Relaxed structures from a DFT study of Hf on Al's site next to a vacancy of N in AlN (P63mc)

They can include metastable forms, forms that only their symmetry keeps from distorting, and reference structures, such as a clean host or a free molecule. Many lattices were held, and may come from another functional. Learned potentials proposed many of the starting structures, and made any amorphous part.

A supercell with the defect (79 Al, 1 Hf and 79 N atoms), relaxed in HSE06:
159
Lattice="-12.4285 0 0 6.2142 -5.3817 9.9579 -1.5536 13.4542 0" pbc="T T T"
Al -12.45 1.835 0.017
Al -3.088 1.767 0.006
Al -1.561 4.502 0.004
Al -12.448 7.21 0.007
Al -9.317 7.168 0
Al -3.111 7.185 0.005
Al -10.857 9.831 0.013
Al -7.765 9.864 0
Al -4.669 9.863 0.013
Al -9.294 12.56 0
Al -6.199 12.554 0.008
Al -1.633 9.933 0.091
Al -3.087 12.459 0.102
N -10.882 -0.9 1.946
N -7.775 -0.9 1.895
N -4.674 -0.898 1.907
N -9.326 1.795 1.89
N -6.217 1.787 1.894
N -3.11 1.797 1.903
N -0.005 1.798 1.91
N -10.878 4.485 1.892
N -7.767 4.483 1.896
N -4.661 4.479 1.894
N -1.554 4.489 1.903
N -9.319 7.173 1.9
N -6.212 7.175 1.9
N -3.114 7.168 1.905
N 0.002 7.176 1.902
N -10.878 9.862 1.906
N -7.772 9.867 1.899
N -4.666 9.866 1.915
N -1.616 -0.877 1.992
N -1.567 9.807 1.985
Al -1.576 11.65 2.443
Al -10.875 0.894 2.498
Al -7.773 0.896 2.486
Al -4.663 0.897 2.494
Al -1.564 0.909 2.519
Al -9.326 3.589 2.478
Al -6.214 3.581 2.478
Al -3.107 3.589 2.487
Al 0 3.594 2.495
Al -10.876 6.276 2.482
Al -7.764 6.278 2.483
Al -4.661 6.269 2.483
Al -1.552 6.283 2.492
Al -3.126 8.95 2.525
Al -9.322 8.969 2.489
Al -6.22 8.97 2.488
Al 0.003 8.958 2.519
Al -10.882 11.662 2.5
Al -7.778 11.662 2.491
Al -4.692 11.659 2.53
N -9.319 -1.799 4.401
N -6.222 -1.784 4.39
N -3.126 -1.793 4.419
N -0.01 -1.799 4.387
N -7.771 0.903 4.389
N -4.665 0.903 4.397
N -1.553 0.911 4.413
N 1.553 0.902 4.398
N -9.326 3.588 4.374
N -6.214 3.585 4.374
N -3.103 3.587 4.387
N 0.002 3.591 4.394
N -7.756 6.284 4.383
N -4.651 6.271 4.385
N -1.545 6.279 4.391
N 1.555 6.274 4.378
N -9.32 8.971 4.382
N -6.219 8.981 4.388
N -3.118 8.963 4.415
N 0.013 8.964 4.415
Al -7.775 -0.89 4.983
Al -4.672 -0.889 4.991
Al -1.552 -0.897 4.97
Al 1.543 -0.903 4.966
Al -9.324 1.799 4.981
Al -6.219 1.801 4.984
Al -3.109 1.797 4.987
Al 0.003 1.798 4.988
Al -7.77 4.481 4.95
Al -4.661 4.473 4.963
Al -1.552 4.485 4.98
Al 1.556 4.486 4.977
Al -9.321 7.175 4.956
Al -6.197 7.185 4.955
Al -3.097 7.171 4.977
Al 0.011 7.17 4.987
Al -7.778 9.875 4.967
Al -4.661 9.871 4.985
Al -1.551 9.869 4.972
Al 1.563 9.863 4.996
N -7.777 4.479 6.836
N -9.323 7.17 6.842
N -6.224 -3.572 6.865
N -3.089 -3.565 6.879
N 0.013 -3.59 6.88
N 3.13 -3.597 6.9
N -7.771 -0.884 6.883
N -4.668 -0.885 6.891
N -1.547 -0.891 6.878
N 1.56 -0.899 6.878
N -6.22 1.816 6.891
N -3.108 1.793 6.885
N 0.005 1.796 6.887
N 3.106 1.803 6.882
N -4.658 4.47 6.862
N -1.551 4.482 6.882
N 1.556 4.485 6.878
N -6.147 7.215 6.854
N -3.075 7.176 6.873
N 0.018 7.169 6.887
Al -7.745 6.286 7.41
Al -4.613 6.261 7.408
Al -6.207 9.022 7.409
Al -6.223 -1.782 7.468
Al -3.101 -1.773 7.465
Al 0.005 -1.794 7.46
Al 3.113 -1.797 7.469
Al -7.771 0.91 7.471
Al -4.669 0.913 7.473
Al -1.549 0.899 7.465
Al 1.558 0.895 7.466
Al -6.234 3.622 7.476
Al -3.104 3.583 7.466
Al 0.006 3.589 7.471
Al 3.111 3.599 7.467
Al -1.532 6.276 7.472
Al 1.574 6.277 7.471
Al 3.13 8.939 7.481
Al -3.095 8.973 7.458
Al 0.012 8.966 7.468
N -4.675 -4.378 9.322
N -4.578 6.218 9.322
N 4.705 -4.557 9.394
N -1.553 -4.485 9.362
N 1.566 -4.492 9.371
N -6.229 -1.771 9.368
N -3.104 -1.77 9.367
N 0.005 -1.797 9.365
N 3.12 -1.811 9.373
N -4.676 0.924 9.374
N -1.549 0.897 9.368
N 1.559 0.893 9.37
N 4.655 0.915 9.373
N -3.1 3.573 9.368
N 0 3.585 9.373
N 3.1 3.602 9.374
N -6.258 3.663 9.39
N -1.532 6.276 9.371
N 1.568 6.267 9.376
Hf -6.388 7.08 9.724
Al -3.092 -3.562 9.953
Al 0.009 -3.592 9.952
Al -4.668 -0.88 9.952
Al -1.545 -0.893 9.954
Al 1.561 -0.907 9.953
Al 0.004 1.79 9.956
